Calculated properties

HSE06 gives Lu4AsTe3 in Cmmm (at 1.5 gigapascals) an electronic density of states near the Fermi level (within about 0.2 eV) of 0.313 states/eV per atom. HSEsol gives MnP-type MoAs an electronic density of states near the Fermi level (within about 0.2 eV) of 0.335 states/eV per atom. PBEsol gives Heusler Co2MnGa in Fm-3m (-0.8% uniaxial strain along [110]) an electronic density of states near the Fermi level (within about 0.2 eV) of 0.552 states/eV per atom, a mean magnitude of the group velocity on the Fermi surface of 1.900 10⁵ m/s, a spin polarization P close to the Fermi level of 75.69 %, a largest atomic spin magnetic moment of 2.654 μ_B, a magnetocrystalline anisotropy energy (MAE, easy axis positive) of -0.004 meV/atom and a magnetocrystalline anisotropy energy per unit volume (positive values favor an easy axis) of -0.051 MJ/m³. Experimentally, unstrained Co2MnGa (L21, Fm-3m) has an ordered moment of 3 μB (for Mn). r2SCAN gives RhFeP2 in P21/m an electronic density of states near the Fermi level (within about 0.2 eV) of 0.204 states/eV per atom. PBEsol predicts that BaCdMnZn2As2O2 in I4mm (with the lattice vectors of BaSrMnZn2As2O2) has an electronic density of states near the Fermi level (within about 0.2 eV) of 0.152 states/eV per atom, a spin polarization P close to the Fermi level of 34.08 % and a largest atomic spin magnetic moment of 3.977 μ_B. PBEsol predicts that Os3Ge in P63/mmc has an electronic density of states near the Fermi level (within about 0.2 eV) of 1.108 states/eV per atom. BEEF-vdW gives TiCo in Pm-3m (-2.4% uniaxial deformation along [111]) an electronic density of states near the Fermi level (within about 0.2 eV) of 0.961 states/eV per atom, a mean magnitude of the group velocity on the Fermi surface of 3.321 10⁵ m/s, a spin polarization P close to the Fermi level of 43.37 %, a magnetocrystalline anisotropy energy (MAE, easy axis positive) of 0.000 meV/atom, a magnetocrystalline anisotropy energy per unit volume (positive values favor an easy axis) of 0.002 MJ/m³ and a μ_orb of the most magnetic element of 0.036 μ_B. PBEsol predicts that ordered Ta0.5Nb0.5N in P-3m1 (+1.5% (11-20) biaxial strain) has an electronic density of states near the Fermi level (within about 0.2 eV) of 0.244 states/eV per atom, a strain energy per atom of 9.262 meV/atom and a half-trace of the in-plane stress tensor (compression negative) of 9.895 GPa. OFR2 gives MnRhCoAl in F-43m an electronic density of states near the Fermi level (within about 0.2 eV) of 0.435 states/eV per atom, a mean magnitude of the group velocity on the Fermi surface of 1.880 10⁵ m/s, a spin polarization P close to the Fermi level of 75.93 % and a largest atomic spin magnetic moment of 3.070 μ_B. LDA predicts that La2Cu2Au3 in C2/m has an electronic density of states near the Fermi level (within about 0.2 eV) of 0.609 states/eV per atom. PBEsol+D3(BJ) predicts that In3GaAs3P in P4/mmm (+2.4% biaxial strain in the (001) plane) has an electronic density of states near the Fermi level (within about 0.2 eV) of 0.587 states/eV per atom. PBEsol predicts that TaMoRh8 in Cmmm (+2% (001) biaxial strain) has an electronic density of states near the Fermi level (within about 0.2 eV) of 1.143 states/eV per atom, a strain energy per atom of 12.54 meV/atom and a half-trace of the in-plane stress tensor (compression negative) of 6.865 GPa. vdW-DF-C09 gives CuMg3O4 in R-3m an electronic density of states near the Fermi level (within about 0.2 eV) of 0.505 states/eV per atom, a spin polarization P close to the Fermi level of -99.97 % and a largest atomic spin magnetic moment of 0.588 μ_B. WC predicts that AlAgF6 in R-3 (with the lattice vectors of RhAgF6) (remark: doubtful: a missing or small moment may come from starting with too little spin, or none) has an electronic density of states near the Fermi level (within about 0.2 eV) of 1.300 states/eV per atom. r²SCAN+SOC gives Mg4IrAuIn2 in P-6m2 an electronic density of states near the Fermi level (within about 0.2 eV) of 0.348 states/eV per atom. r2SCAN gives Fe5CoNi in Cm (-1.5% (100) biaxial strain) an electronic density of states near the Fermi level (within about 0.2 eV) of 0.631 states/eV per atom, a spin polarization P close to the Fermi level of -59.79 %, a largest atomic spin magnetic moment of 2.885 μ_B, a strain energy per atom of 5.457 meV/atom and a half-trace of the in-plane stress tensor (compression negative) of -4.929 GPa.